Computed values

We ran HISS on a N3≡Ga• dangling bond near the SiO2/Al0.25Ga0.75N polar-face interfaces (0.6 Å into the Al0.25Ga0.75N from interface 1, the metal face, (0001), of Al0.25Ga0.75N against SiO2, total charge 0, reaction: among the atoms of Ga-Cl + H2O, a step that breaks Al-Cl and forms Al-O) (remark: one path at one site in one model; not checked against measurements) and found that its final-state energy minus the summed energies of the separate neutral passivated site and gas-phase H2O molecule is -1.53 eV.

When an O vacancy near the interface of nitrided SiO2 on the polar faces of 4H-SiC (2.1 Å into the amorphous SiO2 from interface 1, the Si face, (0001), of 4H-SiC against nitrided SiO2, total charge +1, reaction: Si-H-Si → Si-Si + H on a nearby anion) is calculated with HISS (remark: one path at one site in one model; not checked against measurements), the E_a (forward) is 2.89 eV, the reverse energy barrier is 1.38 eV and the energy of reaction (final minus initial state) is 1.51 eV.

When a defect pair of hafnium substituting for germanium and hafnium substituting for germanium in hexagonal germanium dioxide (charge +1, spin 1/2, about C1 symmetry, nucleus: Hf with 5 O at 1.92 to 2.28 Å, part of the defect, 2.13 Å from the atom with the most spin) is calculated with hybrid DFT (HSE06) (remark: a lower, rearranged state exists; the isotropic part lacks core polarization), the isotropic component of the ¹⁷⁷Hf hyperfine tensor is -30.1 MHz and the ¹⁷⁷Hf anisotropic hyperfine parameter b (A∥ = a + 2b) is -0.54 MHz.

When nickel substituting for lanthanum in A-type lanthanum oxide (charge -2, spin 1/2, about C1 symmetry, nucleus: Ni with 3 O at 1.94 to 2.10 Å and 2 La at 3.00 to 3.02 Å, part of the defect and with the most spin) is calculated with DD-PBE0 on HSE06 geometries, the net spin within the atom's Voronoi cell is 0.961 electrons.

We ran r²SCAN+rVV10 on a surface Hf atom (bonded to 7 O; 1.5 Å below the adsorbate-free surface's top heavy atom) beside reacted Ta(NtBu)(NEt2)3 (turned into C16H40N4Ta (with H from the slab, on O)) on hydroxylated monoclinic HfO2(-111), with 2.3 terminal OH and 2.3 bridging OH per nm² (coverage 0.57 per nm²) (remark: other products may be lower) and found that its shortest Hf–O bond length is 2.02 angstrom and its maximum bond distance r_max(Hf–O) is 2.38 angstrom.

When ZrCl4 on InP(100) (2×2) with P dimers each bearing a single H (0.72 intact molecules per nm²) is calculated with r²SCAN+rVV10 (remark: not checked against measurements), the electronic adsorption energy ΔE_ads, exothermic negative is -1.27 eV.

We ran hybrid DFT (HSE06) on a defect pair of calcium substituting for gallium and magnesium substituting for gallium in GaN (gallium nitride) (charge 0, spin 1, about C1 symmetry, nucleus: N with 2 Ga at 1.93 Å, 1 Mg at 2.09 Å and 1 Ca at 2.23 Å, with the most spin) and found that its ¹⁴N principal hyperfine coupling constant (smallest in magnitude) is -6.15 MHz, its ¹⁴N principal hyperfine coupling constant (middle by magnitude) is -6.25 MHz, its largest-magnitude principal value of the ¹⁴N hyperfine tensor is 49.0 MHz and its part of the ¹⁴N hyperfine constant a_iso due to core-electron spin polarization is -18.6 MHz.

We ran hybrid DFT (HSE06) on near-interface N_O in an a-SiO2/a-InGaZnO4 stack (6.3 Å into the a-InGaZnO4 from interface 2) (remark: one site in one model; a metastable level; the glass itself may hold the carrier; this method missed its lab check) and found that its (+1/0) charge transition level above the VBM of amorphous InGaZnO4 is 2.39 eV and its (0/-1) charge transition level above the VBM of amorphous InGaZnO4 is 2.08 eV.

We ran binary-encounter-Bethe (BEB) theory on Hartree-Fock orbitals with an ωB97M-V threshold on gaseous SiH(OEt) (name: ethoxohydridosilicon) (remark: this method missed its lab check) and found that its peak total electron-impact ionisation cross-section is 10.4 Å².

When the first intermediate in the aqueous cleavage of the Ta-O bond of TaO(OH)2-OTaO(OH)2 (a cluster model of Ta2O5) by HF2⁻ (6 further explicit waters, etchant at 1 mol/L, a path on which the metal first binds the new group; at this point: with the bond whole and a new group other than water on the metal) is calculated with ωB97M-V/SMD//B3LYP-D4, the Wiberg bond index (WBI) for the Ta-O bond to the departing group is 0.85, the IAO atomic charge at the Ta centre is 2.01 e, the leaving-oxygen IAO charge is -0.81 e and the Wiberg bond index (WBI) for the new Ta-F bond is 0.52.

When a Cl atom (in Cl4Mo; bonded to Mo, and to Ni of the surface; one of 2 alike) of the adsorbed product of the step MoCl5 → MoCl4* + Cl* on uncovered (111) face of nickel (θ = 1.20 nm⁻²) is calculated with PBEsol ΔSCF on r²SCAN+rVV10 geometries (remark: not checked against measurements; the product may have lower forms), the Cl 2p3/2 binding energy shift relative to Cl bonded to H in gas-phase HCl (work function of the adsorbate-free surface added) is -3.64 eV.

When the aqueous conversion of [Bi(SO4)(OH)(H2O)5] (distorted pentagonal bipyramidal, singlet, ligand bound by 1 sulfuryl O) to [Bi(SO4)(OH)(H2O)4] (pentagonal bipyramidal, singlet, ligand bound by 2 sulfuryl O) (balanced by liquid water; ligand, in any protonation state: sulfate) is calculated with PBE0-D3(BJ)/SMD//B3LYP-D4 with no outer waters (remark: not checked against measurements), the ΔG⦵ at 25 °C is -5.4 kJ mol⁻¹.

We ran DFT (r2SCAN) on the Ni-P complex formed by replacing two Cu atoms with one Ni and one P in cubic Cu (copper) (space group Fm-3m, No. 225) (108-site supercell, pair separation 4.39 Å, lattice-site separation 4.37 Å, 2 common host neighbors) and found that its local magnetic moment on Ni is 0.00 μB and its local magnetic moment on P is 0.00 μB.

We ran HSE06 on r²SCAN geometries on a Ga atom (with a share of the trapped electrons; neighbours O at 1.89, 1.90 and 1.99 Å; nearest metal Zn at 2.43 Å; 3.12 Å from the defect) at interstitial H (charge -1; as a hydroxyl; nearest metals Ga at 2.4 Å, Zn at 2.7 Å, Ga at 2.8 Å, Ga at 3.0 Å and Ga at 3.0 Å) in amorphous Ga-Zn-O with Ga:Zn = 2:1 (remark: such values missed their lab check; a learned potential made the glass; metals trap two of the electrons) and found that its ⁷¹Ga quadrupole coupling constant (C_Q) is -23.5 MHz and its electric-field-gradient (EFG) asymmetry η is 0.59.

We ran rev-vdW-DF2 on the band of the antisymmetric deformation of CH3 bonded to Hf (2 modes per cell) at the reacting site after the step O-H* + Hf(MeCp)2Me(OMe) → O-Hf(MeCp)2Me* + MeOH on α-cristobalite SiO2(101) surface with 4.9 single silanol groups per nm² (A_cell = 1.6 nm²) (remark: not checked against measurements; the product may have lower forms) and found that its IR intensity per cell with the field normal to the surface is 2.9 km/mol.

When the 13 O atoms (those within 4 Å of the defect) at an O vacancy holding one H (charge -1; as H on metal; the missing O was bonded to 4 In; nearest metals In at 1.9 Å, In at 2.1 Å, In at 2.4 Å, In at 2.9 Å and Ga at 3.5 Å) in amorphous phase of In-Ga-Zn-O with 3:2:1 cation stoichiometry is calculated with DFT (r2SCAN) (remark: not checked against measurements; a learned potential made the glass; it may ionize in a larger cell; metals trap two of the electrons, and in HSE06 such forms are almost never as stable as charge +1; without the cell's charged background, about 0.2 eV higher per unit of positive charge), the mean initial-state ΔE_B(O 1s) relative to the same atoms with no defect is -0.07 eV.

We ran HSE06 on r²SCAN geometries on a Ga atom (bonded to 4 O; to 5 O without the defect; 2.29 Å from the defect) at an O vacancy (charge +2; the missing O was bonded to 4 Ga; nearest metals Ga at 2.1 Å, Ga at 2.2 Å, Ga at 2.3 Å, Ga at 2.5 Å and Ga at 3.4 Å) in amorphous form of Ga2O3 (remark: such values missed their lab check; a learned potential made the glass) and found that its ⁷¹Ga quadrupole coupling constant (C_Q) is -23.8 MHz.

When gaseous Sn(vinyl)2 (name: divinyltin) is calculated with binary-encounter-Bethe (BEB) theory on G0W0 levels//ωB97X-D3(BJ) (remark: not checked against measurements), the incident electron energy at maximum ionization cross section is 62 eV.

We ran PBEsol on rescaled r²SCAN geometries on the V_Ru–F complex in tetragonal RuO2 (ruthenium dioxide) (space group P42/mnm, No. 136) (F at Ru vacancy, 2 Ru and 2 O neighbours, host O displaced off lattice sites, vacancy formation included, F from HF releasing H2, elemental Ru reference) (remark: not checked against measurements; run without spin, though r2SCAN would give the crystal moments) and found that its E_sol (no ZPE) is 5.72 eV and its dissolution energy with r2SCAN zero-point correction is 5.67 eV.

When an H atom (neighbours In at 1.89 Å (which has 5 O), In at 2.20 Å (5 O); nearest O at 2.53 and 2.66 Å) at interstitial H (charge -1; as H on metal; nearest metals In at 1.9 Å, In at 2.2 Å, Ga at 2.8 Å, Zn at 2.9 Å and In at 2.9 Å) in amorphous phase of In-Ga-Zn-O with 3:1:1 cation stoichiometry is calculated with HSE06 on r²SCAN geometries (remark: such values missed their lab check, which had only other elements; a learned potential made the glass; usually not the lowest form at this charge), the C_Q(²H) is 0.032 MHz and the electric-field-gradient (EFG) asymmetry η is 0.52.

When one N2 molecule in amorphous HfAl2O5 is calculated with r²SCAN+rVV10 (remark: not checked against measurements; a learned potential made the glass; for the intact gas, which may also react with the glass; in some cells the gas is partly an ion, which semilocal DFT favours, or one of the path's saddles is unconfirmed, so the barrier may be too low, or a lower path may be missing, or the gas reacts beyond the saddle), the gas permeation barrier, taken as the maximum insertion energy along the easiest path through the glass with respect to the free gas (median of 5 supercells) is 4.63 eV and the E_top − E_gas for permeation, ZPE included (highest point of the easiest path through the glass above the free-gas level, 5-cell median) is 4.71 eV.

When F diffusing outward at the Ru/Si-terminated (110) surface of RuSi in the CsCl structure (F coverage 1.4 nm⁻², lowest-energy subsurface site (depth ≤ 2.15 Å) → lowest-energy adsorption site) is calculated with r²SCAN+rVV10 on rescaled rev-vdW-DF2 geometries (remark: not checked against measurements; the shallow and deep sites lie at nearly one depth; a host atom moved far off its site; metastable, as a structure with a displaced host atom lies lower; the saddle leads to a state with a displaced host atom), the effective barrier for the overall process, ZPE not included is 0.04 eV.

When an O atom (bonded to 2 In and 2 Zn; 3.19 Å from the defect) at an O vacancy (charge 0; the missing O was bonded to 1 In, 1 Ga and 1 Zn; nearest metals Ga at 1.7 Å, Zn at 1.9 Å, In at 2.4 Å, Zn at 3.0 Å and Zn at 3.5 Å) in amorphous phase of In-Ga-Zn-O with 4:2:3 cation stoichiometry is calculated with LAK on r²SCAN geometries (remark: such values missed their lab check; a learned potential made the glass), the NQCC C_Q for ¹⁷O is -2.36 MHz.

We ran DFT-PBEsol on Sc-doped tetragonal (P42/nmc) HfO2 with Sc on 12.5% of cation sites and compensating vacancies on 3.12% of O sites (coherent with the (001) plane of the polar phase at 0% biaxial strain, in its own most stable orientation, one SQS supercell (Hf28Sc4O62)) (remark: the same calculation in r2SCAN+rVV10 missed its lab check; the tetragonal cell is distorted, and is tetragonal only on average) and found that its total energy difference with respect to the Pca2_1 ferroelectric film is 13.6 meV per formula unit.